| Formula | System | Theory | Remark | Result |
|---|---|---|---|---|
| otherwise H-terminated Si(001)-(2×1) | reaction GeH3CH3(g) → GeH2CH3* + H* (dissociative adsorption) at the two atoms of one dimer (bare Si and bare Si), A = 2.36 nm² per surface cell | transition-state theory on HSE06-D3(BJ)//r2SCAN+rVV10 with a ωB97M-V cluster correction | r2SCAN+rVV10 missed its lab check on barriers | base-10 logarithm of the per-site rate (s⁻¹, per free site) of barrier crossing from the gas at 1 Torr and 400 °C 2.5; base-10 logarithm of the per-site rate (s⁻¹, per free site) of barrier crossing from the gas at 1 Torr and 600 °C 2.3; base-10 logarithm of the per-site rate (s⁻¹, per free site) of barrier crossing from the gas at 1 Torr and 800 °C 2.3; base-10 logarithm of the per-site rate (s⁻¹, per free site) of barrier crossing from the gas at 1 Torr and 1000 °C 2.3; log10 of the rate constant in s⁻¹ from the adsorbed state at 400 °C 9.2; log10 of the rate constant in s⁻¹ from the adsorbed state at 600 °C 9.8 |
| (101) surface of α-cristobalite SiO$_{2}$ with a single-silanol density of 4.9 nm⁻² | etch step (*O)3Si(CF3) + HF(g) → (*O)2SiF(CF3) + *OH (HF breaking the Si-O back bond), simulation cell of 1.63 nm² | transition-state theory on HSE06-D3(BJ)//r2SCAN+rVV10 | r2SCAN+rVV10 missed its lab check on barriers | log10 reaction rate (s⁻¹ per free site, from gas, 1 Torr, 25 °C) -14.9; log10 reaction rate (s⁻¹ per free site, from gas, 1 Torr, 250 °C) -7.5; log10 reaction rate (s⁻¹ per free site, from gas, 1 Torr, 600 °C) -3.5; log10 of the rate constant in s⁻¹ for reaction from the adsorbed state at 25 °C -12.4; log10 of the rate constant in s⁻¹ for reaction from the adsorbed state at 250 °C -1.8; log10 of the rate constant in s⁻¹ for reaction from the adsorbed state at 600 °C 3.8 |
| Cl-covered Si(001)-2×1, with one Ge atom just under the site | reaction SiH4(g) + Cl* → H* + SiH3Cl(g) (exchange with a surface group; the two bonds swap partners) at a surface Si atom, A = 2.36 nm² per surface cell | transition-state theory on HSE06-D3(BJ)//r2SCAN+rVV10 | not checked against measurements | base-10 logarithm of the per-site rate (s⁻¹, per free site) of barrier crossing from the gas at 1 Torr and 400 °C -7.9; base-10 logarithm of the per-site rate (s⁻¹, per free site) of barrier crossing from the gas at 1 Torr and 600 °C -5.3; base-10 logarithm of the per-site rate (s⁻¹, per free site) of barrier crossing from the gas at 1 Torr and 800 °C -3.7; base-10 logarithm of the per-site rate (s⁻¹, per free site) of barrier crossing from the gas at 1 Torr and 1000 °C -2.5 |